Computed values

HISS gives tetragonal AlBa<sub>2</sub>OSr (space group P4/mmm) a volume of 31.0 Å³ per atom.
PBEsol gives a vanadium substitutional on Si in Cr3Si-type trimolybdenum silicide (1 out of 8) a density of states within about 0.4 eV of the Fermi level of 0.579 states/eV per atom.
r²SCAN gives a (001)-oriented orthorhombic Ag<sub>2</sub>AsS<sub>4</sub>Tl surface (space group I222) (12.1 Å thick film) a surface energy of 0.19 J/m².
PBEsol gives a (11-20) slab of Cd<sub>2</sub>HgMgTe<sub>4</sub> (~9 Å thick, outermost Te replaced by S) an electron affinity of 4.55 eV.
r²SCAN+D3(BJ) gives a neutral Hf self-interstitial in monoclinic HfS<sub>2</sub>Se<sub>2</sub>V (space group Cm) (supercell size: 36 atoms) a largest shift of a host atom of 0.377 Å.
HSEsol gives CsVSe2 (space group C2/c) a calculated band gap of 0.98 eV.
HSE06 gives a neutral Zn vacancy (next to 1 Ca, 4 Ir and 5 Zn) in CaIr4Zn8 (space group I4/mmm) (26-atom cell, from the pure elements) (remark: doubtful: it includes the strain energy of another functional's geometry) a formation energy of 1.31 eV.
r²SCAN gives the (010) surface of SrZn2Al5 (space group Immm) (14.6 Å film) a surface energy of 0.91 J/m².
optB86b-vdW predicts that rhombohedral GeMgO<sub>6</sub>Y<sub>2</sub> (space group R-3) (remark: doubtful: it includes the strain energy of another functional's geometry) has a formation energy of -3.07 eV per atom.
HSE06 predicts that a neutral Mo-on-Ru antisite in Mo3Ru (space group Pm-3n) (32-atom cell) has a density of states within about 0.4 eV of the Fermi level of 0.809 states/eV per atom.
PBEsol predicts that orthorhombic P<sub>4</sub>S<sub>3</sub>Sc<sub>8</sub>Se (space group Fmm2) has a calculated band gap of 0.00 eV.
PBEsol gives the neutral Cd vacancy (site 1 of 5) in rhombohedral Cd<sub>5</sub>Se<sub>3</sub>Te<sub>4</sub>Zn<sub>2</sub> (space group R3m) (42-atom supercell, referenced to the pure elements) a formation energy of 3.13 eV.
PBEsol predicts that the neutral Rh vacancy (next to 4 Ni and 8 Rh) in tetragonal NiRh<sub>4</sub> (space group I4/mmm) (supercell size: 25 atoms) has a density of states within about 0.4 eV of the Fermi level of 1.539 states/eV per atom.
PBEsol gives orthorhombic Co<sub>6</sub>FeGa<sub>5</sub> (space group Cmmm) a lowest optical phonon at the zone centre (negative if imaginary) of 102.7 cm⁻¹.
HSE06 predicts that an Ir substitutional on Ru in cubic Al<sub>2</sub>La<sub>5</sub>Ru<sub>3</sub> (space group I2<sub>1</sub>3) (1 out of 12) has a calculated gap between filled and empty levels of 0.000 eV.
r²SCAN+SOC gives a Ta substitutional on Zr (13-fold site) in hexagonal CoIn<sub>2</sub>Zr<sub>6</sub> (space group P-62m) (1 out of 18) a density of states within about 0.4 eV of the Fermi level of 1.037 states/eV per atom.
r²SCAN+rVV10 predicts that a Cr substitutional on Ni (site 1 of 3) in rhombohedral Mg<sub>3</sub>Ni<sub>5</sub>O<sub>8</sub> (space group R-3m) (1 out of 10) (remark: not the ground state) has a net spin moment of the cell of 20 μB and a largest spin moment on one atom of 2.610 μB.
LDA gives an isolated sheet of monoclinic Ga<sub>5</sub>InS<sub>4</sub>Se<sub>2</sub> (space group Cm) (2 layers thick) a calculated band gap of 1.42 eV.
r²SCAN predicts that tetragonal C<sub>2</sub>Mn<sub>2</sub>Sr (space group I4/mmm) has a volume of 13.5 Å³ per atom.
PET-OMat-S (machine-learned potential) predicts that tetragonal TaW<sub>4</sub> (space group I4/m) has a formation energy of -0.07 eV per atom.
HSE06 predicts that a (0001)-oriented hexagonal magnesium boronitride surface (space group P6<sub>3</sub>/m) (8.9 Å thick film) has a surface energy of 0.71 J/m².
vdW-DF-cx predicts that a (101) slab of Mo<sub>2</sub>Ti<sub>3</sub>Zn (t<sub>film</sub> ≈ 9 Å, surface ∥ parent {310}_cubic, outermost Ti → V) has a work function of 3.22 eV.
r²SCAN+D3(BJ)-ATM predicts that monoclinic Ag<sub>5</sub>Ga<sub>6</sub>Mg (space group C2/m) has a formation energy of 0.01 eV per atom.
r²SCAN predicts that Be substituting for Fe in Fe3Ge (space group Pm-3m) (1 in 24) has a density of states within about 0.4 eV of the Fermi level of 0.498 states/eV per atom, a spin polarisation near the Fermi level of -11.63 % and a largest spin moment on one atom of 2.810 μB.